Crystal; Space group; Method; K0 [GPa]
In1 Mg1 Ni2; P4/mmm, no. 123; PET-OMat-S (machine-learned potential); 107
CsRbLi2S2; P4mm; HSE06; 21